* Hf2Rh2Au (space group P4/mbm): PBEsol bulk modulus K 181 GPa
* S3 Sn1 Sr2 (0 0 1) (space group C2/c, #15), t_film = 15.9 Å: r²SCAN specific surface energy 0.4 J m⁻²
* ordered Ga0.2Al0.8N (0 0 1) (space group Immm, #71), t_film = 14.4 Å: LDA electron affinity χ 3.6 eV
* Co1 Sn4 (0 1 0) (space group Ccce, #68), t_film = 11.5 Å: LDA (remark: doubtful: it includes the strain energy of another functional's geometry) specific surface energy 0.7 J m⁻²
* Ga4Al3P2As5 (space group Cm), neutral As vacancy (site 5 of 5), 42-atom cell: PBEsol total magnetic moment per cell 1 μ_B, largest on-site spin moment 0.128 μ_B
* Co1 Ni1 Si4 (space group Pmmn, #59), cobalt-site copper (CuCo), 1 in every 4 substituted: SevenNet-l3i5 (machine-learned potential) substitution energy 2.5 eV
* Ca1 Ge1 O3 (space group R-3, #148), neutral calcium vacancy defect (VCa), periodic cell with 40 atoms: PBE0 computed max. energy gap near EF 4.402 eV, computed ε(lowest unoccupied) − ε(highest occupied) 0.843 eV, total magnetic moment per cell 2 μ_B, largest on-site spin moment 0.445 μ_B
* ordered IrIn0.5Ga0.5 (space group P4/mmm, #123): r2SCAN+SOC average DOS within approximately ±0.2 eV of the Fermi level 0.301 states/eV per atom, mean magnitude of the group velocity on the Fermi surface 7.290 10⁵ m/s
* Cd1 Mg1 Se3 Zn1 (11-20) (space group P3m1, #156), t_film = 4.2 Å: PBEsol ionisation energy 6.0 eV
* Ga6As5Sb (space group Pm), In substituting for Ga (site 2 of 6), 1 in 24: r²SCAN computed max. energy gap near EF 0.386 eV, computed ε(lowest unoccupied) − ε(highest occupied) 0.386 eV
* In2 O6 V1 Zn1 (space group P1, #1): r²SCAN largest on-site spin moment 0.817 μ_B
* Cd1 Hg5 Se1 Te5 (space group P1, #1), neutral tellurium vacancy defect (VTe) (site 1 of 5), relative to the pure elements, supercell of 24 atoms: HSE06 (remark: doubtful: it includes the strain energy of another functional's geometry) formation enthalpy 1.4 eV